{"compound": "Co2MnS4", "space_group": "Imma", "method": "r2SCAN meta-GGA", "cobalt 3d occupation number per atom": 7.6, "centroid of the occupied Co 3d PDOS (EF = 0) [eV]": -2.33, "manganese 3d occupation number per atom": 5.3, "centroid of the occupied Mn 3d PDOS (EF = 0) [eV]": -3.57, "sulfur 3p occupation number per atom": 4.7, "centroid of the occupied S 3p PDOS (EF = 0) [eV]": -4.12}
{"compound": "Fr2RuF6", "space_group": "P-3m1", "method": "r2SCAN meta-GGA", "ruthenium 4d occupation number per atom": 5.6, "centre of gravity of the occupied Ru 4d states with respect to the top of the valence band [eV]": -4.08, "fluorine 2p occupation number per atom": 5.6, "centre of gravity of the occupied F 2p states with respect to the top of the valence band [eV]": -4.68}
{"compound": "Ba3AlF9", "space_group": "Pnma", "method": "r2SCAN meta-GGA", "barium 5p occupation number per atom": 5.9, "centre of gravity of the occupied Ba 5p states with respect to the top of the valence band [eV]": -8.76, "aluminum 3p occupation number per atom": 0.5, "centre of gravity of the occupied Al 3p states with respect to the top of the valence band [eV]": -3.51, "fluorine 2p occupation number per atom": 5.8, "centre of gravity of the occupied F 2p states with respect to the top of the valence band [eV]": -1.70}
{"compound": "MnAu5Sb", "space_group": "P4/mmm", "method": "r2SCAN meta-GGA", "manganese 3d occupation number per atom": 5.4, "centroid of the occupied Mn 3d PDOS (EF = 0) [eV]": -3.71, "gold 5d occupation number per atom": 9.7, "centroid of the occupied Au 5d PDOS (EF = 0) [eV]": -4.68, "antimony 5s occupation number per atom": 1.9, "centroid of the occupied Sb 5s PDOS (EF = 0) [eV]": -9.35}
{"compound": "Pt5Zn4Ga", "space_group": "P4/mmm", "method": "r2SCAN meta-GGA", "gallium 4p occupation number per atom": 2.3, "centroid of the occupied Ga 4p PDOS (EF = 0) [eV]": -5.45}
{"compound": "C17H16N4", "space_group": "Pc", "method": "r2SCAN+rVV10", "carbon 2p occupation number per atom": 2.8, "centre of gravity of the occupied C 2p states with respect to the top of the valence band [eV]": -5.39, "hydrogen 1s occupation number per atom": 0.7, "centre of gravity of the occupied H 1s states with respect to the top of the valence band [eV]": -5.68, "nitrogen 2p occupation number per atom": 3.4, "centre of gravity of the occupied N 2p states with respect to the top of the valence band [eV]": -4.24}
{"compound": "Na2LaPuSe4", "space_group": "P2/m", "method": "r2SCAN+rVV10", "selenium 4p occupation number per atom": 4.8, "centre of gravity of the occupied Se 4p states with respect to the top of the valence band [eV]": -2.19}
{"compound": "Ca2AuZn3Ge4", "space_group": "P-4m2", "method": "r2SCAN meta-GGA", "gold 5d occupation number per atom": 9.7, "centroid of the occupied Au 5d PDOS (EF = 0) [eV]": -5.17, "zinc 3d occupation number per atom": 9.9, "centroid of the occupied Zn 3d PDOS (EF = 0) [eV]": -7.79, "germanium 4s occupation number per atom": 1.7, "centroid of the occupied Ge 4s PDOS (EF = 0) [eV]": -8.62}
{"compound": "YIrAl5", "space_group": "P4/mmm", "method": "r2SCAN meta-GGA", "yttrium 4d occupation number per atom": 2.6, "centroid of the occupied Y 4d PDOS (EF = 0) [eV]": -2.67, "iridium 5d occupation number per atom": 8.2, "centroid of the occupied Ir 5d PDOS (EF = 0) [eV]": -3.79, "aluminum 3p occupation number per atom": 2.0, "centroid of the occupied Al 3p PDOS (EF = 0) [eV]": -3.61}
{"compound": "Y3Pt12Ga", "space_group": "P4/mmm", "method": "r2SCAN meta-GGA", "yttrium 4d occupation number per atom": 2.2, "centroid of the occupied Y 4d PDOS (EF = 0) [eV]": -3.37, "platinum 5d occupation number per atom": 9.0, "centroid of the occupied Pt 5d PDOS (EF = 0) [eV]": -3.12, "gallium 4s occupation number per atom": 1.3, "centroid of the occupied Ga 4s PDOS (EF = 0) [eV]": -6.81}
{"compound": "BaPdZrS3", "space_group": "P2_1/m", "method": "r2SCAN meta-GGA", "barium 5p occupation number per atom": 6.0, "centroid of the occupied Ba 5p PDOS (EF = 0) [eV]": -13.50, "palladium 4d occupation number per atom": 9.2, "centroid of the occupied Pd 4d PDOS (EF = 0) [eV]": -2.57, "zirconium 4d occupation number per atom": 2.7, "sulfur 3p occupation number per atom": 4.9}
{"compound": "SrCuBi2", "space_group": "P4/nmm", "method": "r2SCAN+rVV10", "copper 3d occupation number per atom": 9.8, "centroid of the occupied Cu 3d PDOS (EF = 0) [eV]": -2.95, "bismuth 6s occupation number per atom": 1.8, "centroid of the occupied Bi 6s PDOS (EF = 0) [eV]": -10.80, "bismuth 6p occupation number per atom": 3.9, "centroid of the occupied Bi 6p PDOS (EF = 0) [eV]": -2.30}